First-principles data

crystal  symmetry  system  theory  remark  result  observed
monoclinic Ga1 In2 N4 Y1  Cm  -  DFT-LDA  -  calculated largest energy gap near the Fermi level 0.458 eV; calculated gap between the highest occupied and lowest unoccupied levels 0.458 eV  -
monoclinic ordered Hf₀.₂₅Zr₀.₂₅Ti₀.₅O₂  Cm  neutral oxygen monovacancy (site 1 of 8), 36-atom host supercell  DFT (PBEsol)  doubtful: the moment doesn't fit the electron count, so bands are partly filled on this k-mesh  calculated largest energy gap near the Fermi level 2.894 eV; calculated gap between the highest occupied and lowest unoccupied levels 0.000 eV  -
wurtzite ZnO  P63mc  -  DFT (PBE)  -  calculated largest energy gap near the Fermi level 0.717 eV; calculated gap between the highest occupied and lowest unoccupied levels 0.717 eV  band gap 3.37 eV (wurtzite, bulk)
monoclinic Al1 Au1 C2 N4  C2/m  neutral nitrogen monovacancy (site 1 of 2), 24-atom host supercell  HSE06 hybrid DFT  -  calculated largest energy gap near the Fermi level 2.198 eV; calculated gap between the highest occupied and lowest unoccupied levels 0.419 eV; total spin moment per cell 0.999 μ_B; maximum local spin moment 0.061 μ_B  -
HfZrO4  P21/m  neutral O vacancy (site 4 of 4), 24-atom cell  HSE06@PBE  -  calculated largest energy gap near the Fermi level 3.583 eV; calculated gap between the highest occupied and lowest unoccupied levels 2.004 eV  -
trigonal ordered CdSe₀.₅Te₀.₅  P3m1  biaxially strained by +1.5% in the (0001) plane  PBE0@PBE  -  calculated largest energy gap near the Fermi level 1.682 eV; calculated gap between the highest occupied and lowest unoccupied levels 1.682 eV  -
K2SnCl6  P21/c  Na substituting for K, 1 in 8  r2SCAN+D3(BJ)  -  calculated largest energy gap near the Fermi level 3.439 eV; calculated gap between the highest occupied and lowest unoccupied levels 3.439 eV  -
tetragonal ordered Hf₀.₇₅Zr₀.₂₅O₂  I4̄2m  neutral hafnium monovacancy (site 2 of 2), 24-atom host supercell  LAK  -  calculated largest energy gap near the Fermi level 3.477 eV; calculated gap between the highest occupied and lowest unoccupied levels 0.176 eV  -